Fe3CoPt3Ni5 (space group Pmm2, No. 25) was studied in PET-OMat-S (machine-learned potential), where its bulk modulus equals 146 GPa.

4H-germanium (space group P63/mmc, No. 194) was studied in Tersoff (force field), where its bulk modulus equals 76 GPa. As measured, Ge (diamond, Fd-3m) has a bulk modulus of 75 GPa (300 K).

Al2PBi (space group R3m, No. 160) was studied in DFT-PBEsol, where its bulk modulus equals 58 GPa.

Li2BiNbO6 (space group R-3) was studied in SevenNet-l3i5 (machine-learned potential), where its bulk modulus equals 121 GPa.

BiSb3SeTe5 (space group Cm, No. 8) was studied in SevenNet-0+D3(BJ) (machine-learned potential), where its bulk modulus equals 43 GPa.

BiFeAl2O6 (space group R3, No. 146) was studied in PET-OMat-S (machine-learned potential) (remark: not the ground state), where its bulk modulus equals 164 GPa.

BiGaO3 (space group R3c, No. 161) was studied in MACE-MPA-0 (machine-learned potential), where its bulk modulus equals 104 GPa.

Within DFT-PBEsol, barium tritelluride (space group P-421m, No. 113) is found to have a bulk modulus of 33 GPa.